Calculated properties

According to DFT-r2SCAN, AgNb3O8 (Ibam) has a self-trapped hole level depth of 1.07 eV, a hole self-trapping energy of 0.47 eV and a depth of the self-trapped hole level on O of 0.00 eV.
According to DFT-r2SCAN, β-yttrium disilicate (C2/m, #12) has a self-trapped hole level depth of 2.56 eV and a hole self-trapping energy of 0.956 eV.
According to DFT-r2SCAN, ScAsO3 (R3m, #160) has a self-trapped hole level depth of 1.68 eV, a hole self-trapping energy of 0.66 eV and a depth of the self-trapped hole level on O of 0.00 eV.
According to DFT-r2SCAN, BaSi4O9 (P-6c2, #188) has a self-trapped hole level depth of 1.95 eV and a hole self-trapping energy of 0.686 eV.
According to DFT-r2SCAN, farringtonite (magnesium phosphate) has a self-trapped hole level depth of 2.79 eV and a hole self-trapping energy of 1.017 eV.
At the r²SCAN+rVV10 level, TlTeF5 (Pnma, #62) shows a self-trapped hole level depth of 2.64 eV and a hole self-trapping energy of 1.007 eV.
According to DFT-r2SCAN, Ga2Sr3O6 (I4/mmm, #139) has a self-trapped hole level depth of 0.86 eV and a hole self-trapping energy of 0.25 eV.
At the DFT-r2SCAN level, TiO(SO4) (titanyl sulfate) (C2/c, #15) shows a self-trapped hole level depth of 2.39 eV and a hole self-trapping energy of 1.03 eV.
At the DFT-r2SCAN level, BaTi2O5 (barium dititanate) (C2, #5) shows a self-trapped hole level depth of 1.77 eV and a hole self-trapping energy of 0.70 eV.
At the r²SCAN+rVV10 level, V2Te2O9 (Fdd2, #43) shows a self-trapped hole level depth of 0.97 eV and a hole self-trapping energy of 0.26 eV.
According to r²SCAN+rVV10, AlI3Cl6 (C2/c, #15) has a self-trapped hole level depth of 0.55 eV and a hole self-trapping energy of 0.183 eV.
According to r²SCAN+rVV10, GaY3O6 (Cmc2_1, #36) has a self-trapped hole level depth of 1.81 eV and a hole self-trapping energy of 0.568 eV.
According to r²SCAN+rVV10, C6Te2F12 (P21/c) has a self-trapped hole level depth of 0.30 eV and a hole self-trapping energy of 0.109 eV.
According to r²SCAN+rVV10, wolframite-type MgWO4 (P2/c) has a self-trapped hole level depth of 1.93 eV and a hole self-trapping energy of 0.687 eV.
According to r²SCAN+rVV10, SnHfO4 (Cmmm, #65) has a self-trapped hole level depth of 1.35 eV and a hole self-trapping energy of 0.28 eV.
According to r²SCAN+rVV10, Re2KO4F7 (P2/c, #13) has a self-trapped hole level depth of 2.11 eV and a hole self-trapping energy of 0.79 eV.
According to r²SCAN+rVV10, CsScSe2O6 (Pnma, #62) has a self-trapped hole level depth of 2.14 eV and a hole self-trapping energy of 0.922 eV.
According to DFT-r2SCAN, Ag2GeO3 (P212121) has a self-trapped hole level depth of 0.46 eV and a hole self-trapping energy of 0.04 eV.
At the DFT-r2SCAN level, Ti7Zr5O24 (Pc, #7) shows a self-trapped hole level depth of 1.55 eV, a hole self-trapping energy of 0.58 eV and a depth of the self-trapped hole level on O of 1.55 eV.
According to DFT-r2SCAN, GaPO4 (C2221) has a self-trapped hole level depth of 2.44 eV and a hole self-trapping energy of 0.875 eV.
At the DFT-r2SCAN level, La3In5O12 (Ia-3d) shows a self-trapped hole level depth of 1.69 eV, a hole self-trapping energy of 0.44 eV and a depth of the self-trapped hole level on O of 1.69 eV.
According to DFT-r2SCAN, CaGa4O7 (C2/c) has a self-trapped hole level depth of 2.22 eV and a hole self-trapping energy of 0.83 eV.
At the DFT-r2SCAN level, NaLuTi2O6 (Pmn21) shows a self-trapped hole level depth of 1.56 eV and a hole self-trapping energy of 0.63 eV.
At the DFT-r2SCAN level, Tl2F3 (C2/m, #12) shows a self-trapped hole level depth of 1.92 eV and a hole self-trapping energy of 0.812 eV.
According to DFT-r2SCAN, BiVO4 (Pbcn) has a self-trapped hole level depth of 1.41 eV and a hole self-trapping energy of 0.15 eV.
According to DFT-r2SCAN, Ti3GeO8 (C222) has a self-trapped hole level depth of 1.57 eV and a hole self-trapping energy of 0.54 eV.
According to r²SCAN+rVV10, TlVO3 (thallium metavanadate) (Pbcm, #57) has a self-trapped hole level depth of 1.93 eV and a hole self-trapping energy of 0.745 eV.
At the DFT-r2SCAN level, WZrO5 (C2/c, #15) shows a self-trapped hole level depth of 2.19 eV and a hole self-trapping energy of 0.78 eV.
At the DFT-r2SCAN level, AlInO3 (P6_3/mmc, #194) shows a self-trapped hole level depth of 1.80 eV and a hole self-trapping energy of 0.68 eV.
According to DFT-r2SCAN, O3-ScNaO2 (R-3m, #166) has a self-trapped hole level depth of 1.36 eV and a hole self-trapping energy of 0.361 eV.
At the r²SCAN+rVV10 level, PbCuAsO4 (P-1) shows a self-trapped hole level depth of 0.91 eV and a hole self-trapping energy of 0.401 eV.
According to DFT-r2SCAN, NbCuO3 (C2/m, #12) has a self-trapped hole level depth of 0.61 eV and a hole self-trapping energy of 0.29 eV.